{"formula": "a-InGaZnO4 at a low density of 5.24 g/cm³", "case": "Zn atom (neighbours O at 1.91, 1.95 and 2.13 Å; H at 1.68 Å; nearest metal Zn at 2.85 Å; 1.68 Å from the defect) at an O vacancy holding one H (charge 0; as H on metal; the missing O was bonded to 1 In and 2 Zn; nearest metals Zn at 1.6 Å, Zn at 2.0 Å, In at 2.1 Å, Zn at 3.8 Å and In at 4.0 Å)", "xc": "HSE06 on r2SCAN geometries", "remark": "not checked against measurements; a learned potential made the glass; it may ionize in a larger cell; the isotropic part lacks core polarization; this form is never the stable one in HSE06", "zinc-67 isotropic hyperfine constant [MHz]": 83.1, "⁶⁷Zn hyperfine principal value (smallest in magnitude) [MHz]": 79.2, "intermediate-magnitude principal value of the ⁶⁷Zn hyperfine tensor [MHz]": 79.9, "largest-magnitude ⁶⁷Zn A-tensor principal component [MHz]": 90.3}